Computed values

Sr2Ga7Ge in P-4m2 | r²SCAN | stiffness matrix element C11 75.4 GPa | stiffness matrix element C12 60.2 GPa | stiffness matrix element C13 34.9 GPa | stiffness matrix element C33 114 GPa | stiffness matrix element C44 43.9 GPa | stiffness matrix element C66 28.6 GPa
La2MgHfO6 in R-3 | r2SCAN shifted to the HSE06 gap | refractive index extrapolated to infinite wavelength 2.01 | ε_∞ 4.05 | optical constant n at 589 nm 2.04 | long-wavelength birefringence 0.076 | refractive-index anisotropy at 589 nm 0.079 | Abbe number V_d 45
lithium gadolinium double tungstate (LiGdW2O8) in P2/c | HSE06 | computed minimum direct band gap 5.20 eV | computed band gap including spin-orbit coupling 5.11 eV
Y3Rh3In2Sn in Amm2 | r²SCAN | number of electrons in occupied 5p states per In atom 2.1 | centre of gravity of the occupied In 5p states with respect to the Fermi energy -2.54 eV | number of electrons in occupied 5s states per Sn atom 1.3 | centre of gravity of the occupied Sn 5s states with respect to the Fermi energy -8.00 eV | number of electrons in occupied 5p states per Sn atom 2.7 | centre of gravity of the occupied Sn 5p states with respect to the Fermi energy -3.02 eV
TaCuAu in P-6m2 | r²SCAN | mean atomic volume 15 Å³/atom
CoH2Br2 in C2/m | r2SCAN+U+rVV10 | average electron effective mass 13.00 m0
Fe2Pt5Ga in Pbam | r²SCAN | mean atomic volume 15 Å³/atom
HfCoRhCu in Pmmm | r²SCAN | imaginary dielectric function ε_2 (interband only) at 3 eV 22 | imaginary dielectric function ε_2 (interband only) at 5 eV 8.8